Computed values

At the RPBE on r2SCAN geometries level, the recoil ejection of CuF from the surface of pristine Cu(111) after an uptake of 9.1 F atoms nm⁻² (kick along the outward normal to the group CuF as a whole with ligands that it shared with its neighbours, which has 9 Cu-Cu, 1 Cu-F and 2 F-Cu bonds to the surface and whose Cu lies 1.33 Å below the highest atom, 0.66 nm² cell at 0 K) (remark: the same calculation in r2SCAN missed its lab check on differences between elements' cohesive energies) shows a neutral CuF removal energy at frozen geometry of 3.07 eV.

According to rev-vdW-DF2, an interstitial of C within the atomic layer of free-standing single-layer InSe (remark: the same atoms are lower as another defect; not checked against measurements) has a formation energy when neutral (from graphite) of 4.48 eV.